Computed values

CaMg₈Al₄ (I4/mmm) was studied in r2SCAN, where its average atomic basin volume of calcium from Bader analysis equals 16.8 Å3, its average atomic basin volume of magnesium from Bader analysis equals 10.4 Å3 and its average atomic basin volume of aluminum from Bader analysis equals 43.1 Å3.
KSr₃Cu₄Cl₁₂ (R32) was studied in r²SCAN+U+rVV10, where its average atomic basin volume of potassium from Bader analysis equals 23.0 Å3, its average atomic basin volume of strontium from Bader analysis equals 19.1 Å3, its average atomic basin volume of copper from Bader analysis equals 18.8 Å3 and its average atomic basin volume of chlorine from Bader analysis equals 35.9 Å3.
Within r²SCAN+rVV10, Y5Sb4Te (I4/mmm) is found to have an average atomic basin volume of yttrium from Bader analysis of 16.9 Å3, an average atomic basin volume of antimony from Bader analysis of 42.3 Å3 and an average atomic basin volume of tellurium from Bader analysis of 40.8 Å3.
langasite-type Ba₃Ga₂Ge₄O₁₄ was studied in r2SCAN, where its average atomic basin volume of barium from Bader analysis equals 23.7 Å3, its average atomic basin volume of gallium from Bader analysis equals 9.0 Å3, its average atomic basin volume of germanium from Bader analysis equals 7.2 Å3 and its average atomic basin volume of oxygen from Bader analysis equals 14.6 Å3.
Cs₃Al₂H₉ (P6₃/mmc) was studied in r2SCAN, where its average atomic basin volume of cesium from Bader analysis equals 37.8 Å3, its average atomic basin volume of aluminum from Bader analysis equals 4.6 Å3 and its average atomic basin volume of hydrogen from Bader analysis equals 13.6 Å3.
La₃Ir₂Al₄ (C2/m) was studied in r2SCAN, where its average atomic basin volume of lanthanum from Bader analysis equals 23.9 Å3, its average atomic basin volume of iridium from Bader analysis equals 33.4 Å3 and its average atomic basin volume of aluminum from Bader analysis equals 16.9 Å3.
Ce₂YN₃ (Immm) was studied in r2SCAN, where its average atomic basin volume of cerium from Bader analysis equals 17.8 Å3, its average atomic basin volume of yttrium from Bader analysis equals 13.7 Å3 and its average atomic basin volume of nitrogen from Bader analysis equals 15.2 Å3.
Within r2SCAN, ScHfFeCo (P4mm) is found to have an average atomic basin volume of scandium from Bader analysis of 10.6 Å3, an average atomic basin volume of hafnium from Bader analysis of 13.8 Å3, an average atomic basin volume of iron from Bader analysis of 18.4 Å3 and an average atomic basin volume of cobalt from Bader analysis of 18.7 Å3.
Sr₂NiAuSn₄ (Amm2) was studied in r2SCAN, where its average atomic basin volume of strontium from Bader analysis equals 20.3 Å3, its average atomic basin volume of nickel from Bader analysis equals 18.1 Å3, its average atomic basin volume of gold from Bader analysis equals 28.9 Å3 and its average atomic basin volume of tin from Bader analysis equals 29.9 Å3.
Within r2SCAN, Sc2MnPd9 (P4/mmm) is found to have an average atomic basin volume of scandium from Bader analysis of 9.8 Å3, an average atomic basin volume of manganese from Bader analysis of 11.1 Å3 and an average atomic basin volume of palladium from Bader analysis of 17.2 Å3.
K₂Tl₃NpO₆ (C2/m) was studied in r2SCAN, where its average atomic basin volume of potassium from Bader analysis equals 19.2 Å3, its average atomic basin volume of thallium from Bader analysis equals 29.1 Å3, its average atomic basin volume of neptunium from Bader analysis equals 13.3 Å3 and its average atomic basin volume of oxygen from Bader analysis equals 15.1 Å3.
Within r2SCAN, Co₂PdZn₈ (Immm) is found to have an average atomic basin volume of cobalt from Bader analysis of 13.3 Å3, an average atomic basin volume of palladium from Bader analysis of 17.6 Å3 and an average atomic basin volume of zinc from Bader analysis of 13.1 Å3.